DFT results

| Compound | Space group | System | Theory | Result |
|---|---|---|---|---|
| YVO4 (yttrium orthovanadate) | I41/amd | - | r²SCAN+U | magnetization M 0.00 μB per atom |
| Al2Be3P4 | I-42m | - | r2SCAN | calculated smallest direct gap 1.42 eV |
| Be2GaPN4 | I-42m | - | HSE06 | B (HSE06) 233 GPa; shear modulus calculated with the HSE06 hybrid functional 173 GPa; HSE06 Young's modulus 415 GPa |
| Pt2Cu5 | C2/m | (31-1) surface | RPA, on RPBE's structures | E_ads(H) from the RPA -0.50 eV; E_ads^RPA(CO) -1.44 eV; atomic hydrogen adsorption energy minus CO adsorption energy within the random-phase approximation (RPA) 0.94 eV |